DFT results

crystal & symmetry & method & remark & intrinsic a-axis conductivity normalised by the relaxation time τ at 300 K [×10¹⁸ per Ω m s] & intrinsic a-axis conductivity normalised by the relaxation time τ at 600 K [×10¹⁸ per Ω m s] & intrinsic a-axis conductivity normalised by the relaxation time τ at 900 K [×10¹⁸ per Ω m s] & undoped electrical conductivity over relaxation time along the b axis at 300 K [×10¹⁸ per Ω m s] & undoped electrical conductivity over relaxation time along the b axis at 600 K [×10¹⁸ per Ω m s] & undoped electrical conductivity over relaxation time along the b axis at 900 K [×10¹⁸ per Ω m s] \\
\hline
YAsSe & Pnma, #62 & r2SCAN with spin–orbit coupling & The undoped crystal's own electrons and holes change the coefficient by 10 μV/K or more up to 10¹⁹ per cm³ at 300 K, up to 10²⁰ at 600 K and up to 10²⁰ at 900 K, and the second set's often at heavier doping and lower temperature too. Those values, of which some even have their sign reversed, hang on the gap, and on giving electrons and holes the same relaxation time. r2SCAN usually makes a gap too narrow. HSE06 gives these bands a gap of 0.10 eV & 0.095 & 0.44 & 1.0 & 3.6 & 17 & 38 \\